Relaxed structures from a DFT study of these cases:
- interstitial O in NiSi (Pnma)
- a neutral Ni vacancy in NiSi (Pnma)
- O trapped at a vacancy of Ni in NiSi (Pnma)
- a neutral Si vacancy in NiSi (Pnma)
- O trapped at a vacancy of Si in NiSi (Pnma)
- O migration by the interstitial mechanism in NiSi (Pnma)

They can include metastable forms, forms that only their symmetry keeps from distorting, and reference structures, such as a clean host or a free molecule. Many lattices were held, and may come from another functional. Learned potentials proposed many of the starting structures, and made any amorphous part.

A supercell (48 Ni, 1 O and 48 Si atoms), relaxed in r2SCAN:
97
Lattice="0 0 -11.1441 0 -10.0322 -5.572 -10.2128 0 -5.572" pbc="T T T"
Ni -10.164 -9.202 -21.24
Si -9.296 -9.207 -19.04
Si -9.314 -5.862 -19.038
Ni -7.72 -7.511 -18.436
Ni -5.147 -7.5 -17.746
Si -6.755 -9.185 -17.192
Si -6.747 -5.842 -17.166
Si -3.447 -7.506 -16.254
Si -8.576 -4.179 -16.252
Si -8.559 -0.839 -16.267
Si -8.583 -7.522 -16.245
Ni -10.164 -9.198 -15.651
Ni -5.059 -9.162 -15.701
Ni -5.064 -5.869 -15.66
Ni -10.162 -5.844 -15.665
Ni -10.164 -2.502 -15.668
Ni -7.625 -9.183 -14.993
Ni -2.503 -9.187 -15.003
Ni -7.632 -5.844 -14.98
Ni -2.505 -5.84 -14.981
Ni -7.617 -2.491 -14.994
Si -6.029 -7.52 -14.401
Si -0.909 -7.526 -14.407
Si -6.039 -4.257 -14.333
Si -6.045 -0.835 -14.338
Si -9.284 -9.192 -13.456
Si -4.185 -9.167 -13.515
Si -4.189 -5.863 -13.458
Si -9.317 -5.846 -13.469
Si -9.298 -2.505 -13.469
Si -4.171 -2.542 -13.421
Ni -7.715 -7.482 -12.893
Ni -2.586 -7.51 -12.888
Ni -7.72 -4.199 -12.862
Ni -2.575 -4.212 -12.862
Ni -7.72 -0.841 -12.853
Ni -2.598 -0.837 -12.894
Ni -5.15 -7.543 -12.204
Ni -0.038 -7.527 -12.203
Ni -5.146 -4.201 -12.173
Ni -0.038 -4.181 -12.191
Ni -5.138 -0.833 -12.194
Si -6.766 -9.137 -11.639
Si -1.625 -9.143 -11.624
Si -6.743 -5.859 -11.591
Si -1.627 -5.861 -11.597
Si -6.752 -2.52 -11.617
Si -1.631 -2.506 -11.625
Si -8.575 -7.527 -10.676
Si -3.474 -7.52 -10.681
Si -8.582 -4.184 -10.671
Si -3.447 -4.199 -10.679
Si -8.582 -0.838 -10.67
Si -3.462 -0.836 -10.682
Ni -10.163 -5.86 -10.092
Ni -5.062 -5.839 -10.089
Ni -10.166 -2.509 -10.078
Ni -5.058 -2.54 -10.128
Ni -5.136 -9.018 -9.953
Ni -7.617 -9.219 -9.423
Ni -2.464 -9.119 -9.37
Ni -7.632 -5.856 -9.407
Ni -2.505 -5.863 -9.408
Ni -7.625 -2.515 -9.42
Ni -2.501 -2.51 -9.43
Si -6.051 -0.832 -8.946
Si -0.878 -7.5 -8.808
Si -6.041 -7.445 -8.761
Si -6.028 -4.18 -8.832
Si -0.914 -4.174 -8.836
Si -0.91 -0.833 -8.827
Si -4.189 -5.844 -7.889
Si -9.283 -2.515 -7.882
Si -4.185 -2.537 -7.942
Si -4.17 -9.163 -7.85
Ni -2.575 -7.497 -7.293
Ni -7.713 -4.218 -7.323
Ni -2.59 -4.196 -7.318
Ni -7.697 -0.836 -7.307
Ni -2.598 -0.836 -7.309
Ni -5.217 -0.833 -6.907
Ni -0.036 -7.521 -6.62
Ni -5.151 -4.162 -6.634
Ni -0.038 -4.179 -6.63
Ni -0.056 -0.836 -6.622
Si -1.63 -9.194 -6.052
Si -6.766 -2.564 -6.069
Si -1.626 -2.561 -6.055
Si -1.629 -5.842 -6.028
Si -3.478 -4.188 -5.111
O -4.697 -0.833 -5.041
Si -3.053 -0.84 -5.044
Ni -5.137 -2.685 -4.383
Ni -2.467 -2.59 -3.798
Si -0.877 -4.2 -3.233
Si -0.893 -0.835 -3.227
Ni -0.029 -0.836 -1.05

A supercell (48 Ni, 1 O and 48 Si atoms), relaxed in r2SCAN:
97
Lattice="0 0 -11.1441 0 -10.0322 -5.572 -10.2128 0 -5.572" pbc="T T T"
Ni -10.168 -9.154 -21.238
Si -9.278 -9.177 -19.058
Si -9.281 -5.869 -19.046
Ni -7.686 -7.521 -18.454
Ni -5.157 -7.512 -17.771
Si -6.726 -9.208 -17.188
Si -6.739 -5.833 -17.189
Si -8.531 -7.509 -16.273
Si -8.591 -4.195 -16.256
Si -8.591 -0.826 -16.256
Si -3.483 -7.507 -16.246
Ni -5.063 -9.184 -15.658
Ni -10.133 -9.108 -15.716
Ni -10.169 -5.898 -15.666
Ni -5.088 -5.845 -15.658
Ni -10.166 -2.508 -15.63
Ni -7.598 -9.182 -14.985
Ni -2.521 -9.168 -14.972
Ni -7.611 -5.844 -14.986
Ni -2.571 -5.796 -15.017
Ni -7.654 -2.509 -14.989
Si -6.016 -7.516 -14.401
Si -0.942 -7.512 -14.391
Si -6.029 -4.173 -14.37
Si -6.03 -0.836 -14.369
Si -4.024 -2.508 -13.553
Si -9.281 -9.18 -13.471
Si -4.205 -9.199 -13.463
Si -9.281 -5.872 -13.483
Si -4.224 -5.848 -13.454
Si -9.291 -2.509 -13.439
Ni -7.686 -7.526 -12.881
Ni -2.613 -7.525 -12.882
Ni -7.703 -4.176 -12.872
Ni -7.704 -0.841 -12.871
Ni -2.636 -4.314 -12.822
Ni -2.637 -0.704 -12.822
Ni -5.158 -7.534 -12.2
Ni -0.033 -7.538 -12.207
Ni -0.046 -4.228 -12.18
Ni -5.138 -4.128 -12.2
Ni -5.138 -0.886 -12.198
Si -6.74 -9.21 -11.616
Si -1.676 -9.198 -11.601
Si -1.648 -5.91 -11.569
Si -6.729 -5.835 -11.615
Si -6.739 -2.507 -11.611
Si -1.685 -2.507 -11.492
Si -8.532 -7.541 -10.701
Si -3.484 -7.542 -10.677
Si -8.558 -4.195 -10.668
Si -3.474 -4.199 -10.654
Si -8.553 -0.823 -10.672
Si -3.476 -0.817 -10.652
Ni -5.087 -9.2 -10.086
Ni -10.131 -5.943 -10.146
Ni -5.062 -5.86 -10.086
Ni -10.044 -2.502 -10.119
Ni -5.067 -2.51 -10.076
Ni -7.611 -9.203 -9.415
Ni -2.569 -9.249 -9.445
Ni -7.595 -5.864 -9.412
Ni -2.523 -5.879 -9.401
Ni -7.583 -2.505 -9.417
Ni -2.512 -2.507 -9.389
Si -6.015 -7.528 -8.828
Si -0.941 -7.533 -8.815
Si -6.011 -4.184 -8.821
Si -0.899 -4.218 -8.841
Si -6.01 -0.827 -8.823
Si -0.899 -0.794 -8.84
Si -4.226 -9.203 -7.882
Si -4.207 -5.849 -7.889
Si -9.244 -2.509 -7.882
Si -4.181 -2.508 -7.885
Ni -2.584 -4.226 -7.354
Ni -2.584 -0.793 -7.354
Ni -2.614 -7.521 -7.308
Ni -7.702 -4.181 -7.315
Ni -7.7 -0.833 -7.315
Ni -0.034 -7.511 -6.633
Ni -5.132 -4.155 -6.614
Ni -0.035 -4.245 -6.621
Ni -5.133 -0.855 -6.615
Ni -0.033 -0.764 -6.622
Si -1.43 -2.506 -6.295
Si -1.649 -9.136 -5.998
Si -1.674 -5.844 -6.026
Si -6.781 -2.505 -6.046
Si -3.499 -4.063 -5.061
Si -3.497 -0.953 -5.064
O -2.592 -2.511 -5.007
Ni -5.198 -2.505 -4.471
Si -0.892 -4.413 -3.308
Si -0.893 -0.603 -3.302
Ni -1.277 -2.51 -2.47
Ni -0.047 -0.788 -1.034

A supercell (48 Ni, 1 O and 48 Si atoms), relaxed in r2SCAN:
97
Lattice="0 0 -11.1441 0 -10.0322 -5.572 -10.2128 0 -5.572" pbc="T T T"
Ni -10.178 -9.215 -21.234
Si -9.31 -9.211 -19.038
Si -9.298 -5.856 -19.037
Ni -7.713 -7.534 -18.453
Ni -5.172 -7.511 -17.764
Si -6.745 -9.2 -17.191
Si -6.76 -5.856 -17.188
Si -8.559 -7.529 -16.261
Si -3.476 -7.532 -16.269
Si -8.54 -4.189 -16.246
Si -8.581 -0.847 -16.245
Ni -10.166 -9.178 -15.691
Ni -5.05 -9.198 -15.675
Ni -5.071 -5.857 -15.663
Ni -10.153 -5.843 -15.662
Ni -10.126 -2.566 -15.59
Ni -7.601 -9.196 -14.995
Ni -2.507 -9.186 -15.003
Ni -7.6 -5.864 -14.99
Ni -2.516 -5.885 -14.974
Ni -7.62 -2.505 -14.976
Si -6.007 -7.531 -14.4
Si -0.897 -7.527 -14.395
Si -6.01 -4.17 -14.407
Si -6.025 -0.842 -14.401
Si -9.277 -9.17 -13.494
Si -4.173 -9.19 -13.459
Si -4.218 -5.854 -13.472
Si -9.25 -5.848 -13.464
Si -4.174 -2.481 -13.513
Si -9.279 -2.531 -13.416
Ni -7.682 -7.53 -12.881
Ni -2.591 -7.508 -12.899
Ni -2.606 -4.259 -12.881
Ni -7.673 -4.178 -12.873
Ni -7.71 -0.839 -12.875
Ni -10.21 -7.487 -12.202
Ni -5.162 -7.526 -12.205
Ni -0.032 -7.527 -12.2
Ni -0.011 -4.165 -12.211
Ni -5.14 -4.147 -12.205
Ni -5.178 -0.834 -12.205
Si -6.759 -9.197 -11.605
Si -1.642 -9.186 -11.64
Si -1.618 -5.882 -11.601
Si -6.739 -5.847 -11.617
Si -6.753 -2.498 -11.602
O -2.455 -1.471 -11.54
Si -1.627 -2.894 -11.351
Si -8.56 -7.535 -10.671
Si -3.481 -7.5 -10.721
Si -8.55 -4.185 -10.666
Si -8.58 -0.835 -10.677
Si -3.521 -4.236 -10.628
Si -3.574 -0.917 -10.39
Ni -5.077 -9.186 -10.108
Ni -10.156 -5.854 -10.078
Ni -5.084 -5.864 -10.084
Ni -10.167 -2.53 -10.107
Ni -5.089 -2.545 -10.058
Ni -2.526 -9.115 -9.483
Ni -7.628 -9.208 -9.407
Ni -7.622 -5.858 -9.409
Ni -2.516 -5.886 -9.399
Ni -7.623 -2.499 -9.407
Ni -2.506 -2.684 -9.197
Si -6.045 -7.527 -8.826
Si -0.89 -7.516 -8.828
Si -6.046 -4.199 -8.796
Si -0.921 -0.868 -8.824
Si -6.024 -0.834 -8.813
Si -0.885 -4.253 -8.735
Si -4.265 -9.138 -7.936
Si -4.205 -5.866 -7.888
Si -9.314 -2.473 -7.895
Si -4.227 -2.548 -7.82
Ni -2.599 -7.522 -7.334
Ni -7.718 -4.171 -7.3
Ni -2.594 -0.857 -7.301
Ni -7.677 -0.835 -7.299
Ni -2.596 -4.266 -7.236
Ni -10.187 -0.751 -6.668
Ni -5.159 -4.212 -6.599
Ni -0.025 -4.219 -6.588
Ni -5.141 -0.824 -6.622
Ni -0.045 -0.843 -6.625
Si -1.572 -9.089 -6.076
Si -1.635 -5.898 -5.999
Si -6.747 -2.505 -6.038
Si -1.639 -2.536 -6.048
Si -3.465 -4.201 -5.078
Si -3.462 -0.822 -5.091
Ni -5.064 -2.508 -4.541
Ni -2.498 -2.502 -3.85
Si -0.936 -4.178 -3.256
Si -0.881 -0.817 -3.305
Ni -2.616 -0.542 -1.99

A supercell (47 Ni, 1 O and 48 Si atoms), relaxed in r2SCAN:
96
Lattice="0 0 -11.1441 0 -10.0322 -5.572 -10.2128 0 -5.572" pbc="T T T"
Ni -10.171 -9.186 -21.218
Si -9.305 -9.19 -19.032
Si -9.303 -5.806 -19.008
Ni -7.71 -7.512 -18.444
Ni -5.153 -7.515 -17.759
Si -6.753 -9.191 -17.181
Si -1.662 -9.222 -17.164
Si -6.751 -5.85 -17.174
Si -8.571 -7.533 -16.25
Si -3.449 -7.521 -16.257
Si -8.573 -4.168 -16.24
Ni -10.187 -9.161 -15.718
Ni -5.06 -9.19 -15.67
Ni -10.16 -5.861 -15.658
Ni -5.067 -5.861 -15.661
Ni -10.172 -2.528 -15.646
Ni -7.639 -9.223 -14.976
Ni -2.499 -9.186 -14.976
Ni -7.624 -5.867 -14.979
Ni -2.502 -5.835 -14.986
Ni -7.627 -2.489 -14.983
Si -6.023 -7.536 -14.396
Si -0.898 -7.496 -14.389
Si -6.032 -4.179 -14.394
Si -6.032 -0.835 -14.406
Si -4.173 -9.177 -13.464
Si -4.196 -5.846 -13.475
Si -9.3 -2.516 -13.459
Si -4.221 -2.524 -13.46
Si -9.254 -9.335 -13.408
Si -9.302 -5.902 -13.439
Ni -7.684 -7.527 -12.866
Ni -2.587 -7.482 -12.889
Ni -7.707 -4.197 -12.873
Ni -2.598 -4.182 -12.884
Ni -7.705 -0.836 -12.875
Ni -2.701 -0.834 -12.863
Ni -5.146 -7.515 -12.198
Ni -0.035 -7.503 -12.204
Ni -5.156 -4.191 -12.188
Ni -0.024 -4.044 -12.209
Ni -5.178 -0.836 -12.201
Si -6.72 -9.185 -11.582
Si -1.648 -9.166 -11.647
Si -6.752 -5.856 -11.6
Si -1.6 -5.816 -11.621
Si -6.753 -2.51 -11.608
Si -1.661 -2.478 -11.597
Si -8.577 -7.541 -10.664
Si -3.468 -7.5 -10.704
Si -8.564 -4.176 -10.677
Si -3.454 -4.188 -10.687
Si -8.601 -0.839 -10.688
Si -3.468 -0.839 -10.677
Ni -5.049 -9.191 -10.084
Ni -10.161 -5.84 -10.084
Ni -5.068 -5.849 -10.089
Ni -10.184 -2.55 -10.144
Ni -5.059 -2.515 -10.099
Ni -7.627 -9.216 -9.408
Ni -2.522 -9.143 -9.413
Ni -2.505 -5.867 -9.416
Ni -7.625 -5.842 -9.405
Ni -7.641 -2.479 -9.402
Ni -2.499 -2.523 -9.405
Si -0.913 -0.839 -8.853
Si -6.034 -7.524 -8.82
Si -0.882 -7.547 -8.807
Si -6.026 -4.166 -8.827
Si -0.897 -4.209 -8.813
Si -5.97 -0.835 -8.843
Si -4.221 -9.185 -7.889
Si -4.197 -5.865 -7.905
Si -4.176 -2.534 -7.893
Si -9.249 -2.369 -7.825
O -10.178 -0.835 -7.779
Ni -2.594 -7.524 -7.311
Ni -7.681 -4.183 -7.295
Ni -2.587 -4.224 -7.317
Ni -7.543 -0.832 -7.261
Ni -2.588 -0.841 -7.305
Ni -0.023 -7.658 -6.639
Ni -5.144 -4.194 -6.626
Ni -0.031 -4.202 -6.633
Ni -5.103 -0.836 -6.635
Ni -0.054 -0.837 -6.647
Si -1.645 -2.539 -6.073
Si -1.602 -5.885 -6.045
Si -6.72 -2.516 -6.014
Si -8.653 -0.84 -5.187
Si -3.467 -4.207 -5.129
Si -3.469 -0.837 -5.101
Ni -5.05 -2.514 -4.513
Ni -2.52 -2.558 -3.84
Si -1.112 -0.835 -3.509
Si -0.882 -4.152 -3.229

A supercell (48 Ni, 1 O and 47 Si atoms), relaxed in r2SCAN:
96
Lattice="0 0 -11.1441 0 -10.0322 -5.572 -10.2128 0 -5.572" pbc="T T T"
Ni -10.178 -9.191 -21.21
Si -9.278 -5.824 -19.052
Si -9.303 -9.198 -19.023
Ni -7.703 -7.531 -18.449
Ni -5.173 -7.494 -17.752
Si -6.743 -9.212 -17.175
Si -6.774 -5.828 -17.204
Si -8.566 -7.53 -16.26
Si -3.469 -7.522 -16.248
Si -8.566 -4.168 -16.244
Si -8.586 -0.839 -16.241
Ni -5.061 -9.209 -15.657
Ni -10.123 -9.116 -15.713
Ni -10.154 -5.87 -15.669
Ni -5.094 -5.867 -15.673
Ni -10.179 -2.518 -15.639
Ni -7.627 -9.223 -14.98
Ni -2.509 -9.194 -14.987
Ni -7.615 -5.859 -14.995
Ni -2.509 -5.851 -14.985
Ni -7.614 -2.5 -14.974
Si -6.045 -7.546 -14.403
Si -0.902 -7.503 -14.41
Si -6.034 -4.184 -14.405
Si -5.998 -0.834 -14.395
Si -9.393 -9.271 -13.513
Si -4.177 -9.199 -13.454
Si -9.278 -5.881 -13.477
Si -4.205 -5.847 -13.49
Si -4.208 -2.586 -13.456
Si -9.302 -2.505 -13.452
Ni -7.725 -7.584 -12.88
Ni -2.594 -7.492 -12.915
Ni -7.703 -4.174 -12.879
Ni -2.592 -4.189 -12.851
Ni -7.695 -0.835 -12.879
Ni -2.605 -0.834 -12.831
Ni -5.175 -7.514 -12.223
Ni -0.023 -7.474 -12.235
Ni -5.174 -4.215 -12.183
Ni -0.025 -4.179 -12.185
Ni -5.135 -0.836 -12.224
Si -6.742 -9.219 -11.601
Si -1.614 -9.125 -11.625
Si -6.781 -5.873 -11.63
Si -1.629 -5.846 -11.607
Si -6.744 -2.488 -11.605
Si -1.612 -2.496 -11.631
Si -8.568 -7.542 -10.672
Si -3.501 -7.442 -10.749
Si -8.564 -4.179 -10.69
Si -3.473 -4.183 -10.676
Si -8.632 -0.838 -10.66
Si -3.453 -0.836 -10.694
Ni -5.053 -9.192 -10.083
Ni -10.154 -5.836 -10.098
Ni -5.094 -5.843 -10.101
Ni -10.119 -2.59 -10.143
Ni -5.06 -2.496 -10.087
Ni -2.53 -8.915 -9.48
Ni -7.614 -9.205 -9.401
Ni -7.615 -5.846 -9.422
Ni -2.512 -5.85 -9.412
Ni -7.625 -2.482 -9.409
Ni -2.511 -2.508 -9.415
Si -6.035 -7.518 -8.828
Si -0.88 -7.529 -8.801
Si -6.043 -4.157 -8.833
Si -0.903 -4.202 -8.837
Si -6.013 -0.835 -8.787
Si -0.928 -0.837 -8.797
Si -4.212 -9.123 -7.885
Si -4.209 -5.861 -7.916
Si -4.181 -2.505 -7.883
Si -9.394 -2.438 -7.945
Ni -2.591 -7.517 -7.281
Ni -2.596 -4.211 -7.342
Ni -7.722 -4.121 -7.309
Ni -7.726 -0.838 -7.303
Ni -2.583 -0.84 -7.215
Ni -5.174 -4.186 -6.651
Ni -0.023 -4.223 -6.664
Ni -0.026 -7.525 -6.614
Ni -5.099 -0.832 -6.588
Ni -0.069 -0.834 -6.603
Si -1.609 -9.208 -6.06
Si -1.626 -5.857 -6.036
Si -1.613 -2.579 -6.049
Si -6.737 -2.482 -6.027
Si -3.504 -4.267 -5.178
Si -3.403 -0.838 -4.972
Ni -5.053 -2.507 -4.51
Ni -2.53 -2.799 -3.909
O -2.293 -0.839 -3.643
Si -0.878 -4.175 -3.229
Ni -0.036 -0.839 -1.002

A supercell (48 Ni, 1 O and 47 Si atoms), relaxed in r2SCAN:
96
Lattice="0 0 -11.1441 0 -10.0322 -5.572 -10.2128 0 -5.572" pbc="T T T"
Ni -10.172 -9.185 -21.187
Si -9.304 -9.177 -19.018
Si -9.308 -5.782 -19.039
Ni -7.704 -7.496 -18.451
Ni -5.144 -7.533 -17.768
Si -6.747 -9.19 -17.197
Si -6.746 -5.83 -17.194
Si -1.668 -9.202 -17.119
Si -8.57 -7.512 -16.274
Si -8.586 -4.175 -16.255
Si -3.465 -7.508 -16.243
Si -8.534 -0.84 -16.192
Ni -10.1 -9.128 -15.802
Ni -5.078 -9.196 -15.652
Ni -10.168 -5.873 -15.672
Ni -5.073 -5.862 -15.666
Ni -10.176 -2.525 -15.615
Ni -7.626 -9.225 -14.993
Ni -2.521 -9.172 -14.957
Ni -7.625 -5.864 -14.989
Ni -2.501 -5.817 -14.99
Ni -7.618 -2.534 -14.956
Si -6.036 -7.532 -14.392
Si -0.909 -7.492 -14.399
Si -6.01 -4.186 -14.39
Si -6.02 -0.835 -14.398
Si -9.403 -9.385 -13.589
Si -9.307 -5.919 -13.466
Si -4.186 -5.84 -13.47
Si -4.174 -2.486 -13.468
Si -4.188 -9.187 -13.447
Si -9.306 -2.525 -13.443
Ni -7.709 -7.563 -12.872
Ni -2.588 -7.496 -12.882
Ni -7.702 -4.205 -12.881
Ni -2.579 -4.149 -12.878
Ni -7.703 -0.837 -12.896
Ni -2.639 -0.834 -12.781
Ni -5.154 -7.515 -12.2
Ni -0.037 -7.465 -12.241
Ni -5.143 -4.171 -12.198
Ni -0.026 -4.04 -12.237
Ni -5.178 -0.839 -12.188
Si -6.734 -9.2 -11.588
Si -1.643 -9.186 -11.603
Si -6.752 -5.869 -11.62
Si -1.611 -5.814 -11.632
Si -6.748 -2.511 -11.624
Si -1.671 -2.505 -11.553
Si -8.588 -7.532 -10.681
Si -3.479 -7.508 -10.705
Si -8.567 -4.197 -10.703
Si -3.465 -4.203 -10.67
Si -8.574 -0.837 -10.736
Si -3.492 -0.837 -10.644
Ni -10.097 -2.582 -10.235
Ni -5.067 -9.195 -10.087
Ni -10.172 -5.83 -10.099
Ni -5.075 -5.844 -10.092
Ni -5.077 -2.514 -10.081
Ni -7.617 -9.173 -9.387
Ni -2.537 -9.111 -9.442
Ni -2.505 -5.892 -9.416
Ni -7.625 -5.841 -9.415
Ni -7.627 -2.475 -9.422
Ni -2.519 -2.533 -9.387
Si -0.885 -7.597 -8.85
Si -6.012 -7.518 -8.816
Si -6.038 -4.17 -8.82
Si -0.911 -4.218 -8.824
Si -6 -0.836 -8.798
Si -0.929 -0.836 -8.812
Si -9.414 -2.302 -8.029
Si -4.179 -9.223 -7.895
Si -4.185 -5.869 -7.894
Si -4.187 -2.519 -7.876
Ni -2.578 -7.565 -7.306
Ni -2.59 -4.205 -7.31
Ni -7.707 -4.142 -7.3
Ni -7.652 -0.838 -7.263
Ni -2.602 -0.836 -7.298
Ni -0.027 -7.656 -6.662
Ni -0.039 -4.238 -6.67
Ni -5.15 -4.185 -6.627
Ni -5.1 -0.836 -6.596
Ni -0.052 -0.833 -6.64
Si -1.615 -5.89 -6.062
Si -6.733 -2.504 -6.014
Si -1.645 -2.514 -6.029
Si -3.474 -4.197 -5.133
Si -3.402 -0.836 -5.031
Ni -5.066 -2.509 -4.512
Ni -2.535 -2.592 -3.868
Si -0.883 -4.103 -3.276
O -0.161 -0.816 -2.761
Ni -0.086 -0.844 -0.793
